Si(100)-2×1:H, with a single H on every dimer atom, MoCl5 adsorbed, 1.18 nm² cell | transition-state theory on optB88-vdW//r²SCAN+rVV10 (remark: not checked against measurements) | Ea(molecular desorption, 250 °C) in the Arrhenius rate law 0.79 eV | lg(k_des/s⁻¹), molecular desorption, T = 150 °C 7.1 | lg(k_des/s⁻¹), molecular desorption, T = 250 °C 8.9 | lg(k_des/s⁻¹), molecular desorption, T = 350 °C 10.1 | lg(k_des/s⁻¹), molecular desorption, T = 450 °C 11.0